Computed values

Compound  System  Functional  Remark  Rigid-layer shear (C) mode frequency [cm⁻¹]  ω_LBM (rigid layers) [cm⁻¹]
bilayer of α-In2Se3-type In2S3 (fourfold side down) on α-In2Se3-type In2S3 (fourfold side up) in AcBbA BaAcB stacking  stacking notation starts at the bottom, capitals mark anions  rev-vdW-DF2  not checked against measurements; a layer's own planes slip at some shifts, so it may keep its form only by symmetry  13.7  26.1
bilayer of α-In2Se3-type Ga2Se3 (fourfold side up) on α-In2Se3-type Ga2Se3 (fourfold side down) in AbBcA BcAaB stacking  stacking notation starts at the bottom, capitals mark anions  rev-vdW-DF2  not checked against measurements  14.9  22.6